Computed values

At the LAK on r2SCAN geometries level, a Ga atom (bonded to 4 O; 2.96 Å from the defect) at interstitial H (charge -1; as a hydroxyl; nearest metals Ga at 2.4 Å, Zn at 2.7 Å, Ga at 2.8 Å, Ga at 3.0 Å and Ga at 3.0 Å) in amorphous Ga-Zn-O with Ga:Zn = 2:1 (remark: such values missed their lab check; a learned potential made the glass; metals trap two of the electrons) shows a gallium-71 quadrupolar coupling C_Q of 11.2 MHz. At the RPBE//rev-vdW-DF2 level, the reaction Al(EtCp)(CH3)* → Al(EtCp)* + CH3* on Al-terminated NiAl(100) (remark: an adsorbate's ring lies on the surface, and has nearly left its metal) shows a forward activation barrier from the adsorbed reactant of 0.88 eV. According to transition-state theory on HSE06-D3(BJ)//r2SCAN+rVV10, the reaction O-Ni(iPr-amd)* + N2H4 → O-Ni(NHNH2)* + HiPr-amd (co-reactant's ligand exchange; following O-H* + Ni(iPr-amd)2 → O-Ni(iPr-amd)* + HiPr-amd; the grafted Ni is bonded to one O and one OH of the surface; iPr-amd = N,N'-diisopropylacetamidinato) on hydroxylated α-cristobalite SiO$_{2}$(101) with 4.9 single silanols per nm² (periodic surface cell, 1.63 nm²) (remark: r2SCAN+rVV10 missed its lab check on barriers; a higher saddle may lie on the way; a spin crossing wasn't calculated; the products lie above the transition state; the reference surface isn't in its lowest form; the reference surface relaxed to a lower form; the surface rearranged as it relaxed) has a log10 of the rate coefficient in s⁻¹ for crossing the barrier out of the adsorbed state at 300 °C of 5.7 and a log10 of the rate coefficient in s⁻¹ for crossing the barrier out of the adsorbed state at 400 °C of 6.8. At the DFT-r2SCAN level, an O atom (neighbours Zn at 1.91 Å (which has 4 O), Zn at 1.93 Å (4 O), Zn at 2.02 Å (4 O), Zn at 2.03 Å (4 O)) in amorphous Ga-Zn-O with Ga:Zn = 1:2 (quenched, defect-free, sample ID 7) (remark: not checked against measurements; a learned potential made the glass) shows an O 1s binding energy shift without final-state effects, relative to the O average in the defect-free film of -0.43 eV.